tetragonal Pd2SrAs2 in I4/mmm, Y_Sr defect, 1 out of 5 / PBEsol / electronic density of states near the Fermi level (within about 0.4 eV): 0.394 states/eV per atom
tetragonal Al5Ta3 in P4/mmm / r2SCAN+rVV10 / electronic density of states near the Fermi level (within about 0.4 eV): 0.393 states/eV per atom
BaPtP in P213, Te substituting for P, 25% Te / PBEsol / electronic density of states near the Fermi level (within about 0.4 eV): 0.431 states/eV per atom
orthorhombic Zr6CN5 in Cmmm / r²SCAN / electronic density of states near the Fermi level (within about 0.4 eV): 0.284 states/eV per atom
trigonal Ni5Pt2IrSi4 in P3m1 / MS2 / electronic density of states near the Fermi level (within about 0.4 eV): 0.436 states/eV per atom
hexagonal InTiZrC in P-6m2 / PBEsol / electronic density of states near the Fermi level (within about 0.4 eV): 0.366 states/eV per atom
monoclinic Co5Fe in Cm / PBEsol (remark: doubtful) / electronic density of states near the Fermi level (within about 0.4 eV): 1.119 states/eV per atom / spin polarization near the Fermi level: -35.06 %
Sc3PbC in P4/mmm, under -1.5% of biaxial strain in the (001) plane (on the ordered crystal's own axes) / LDA / electronic density of states near the Fermi level (within about 0.4 eV): 0.454 states/eV per atom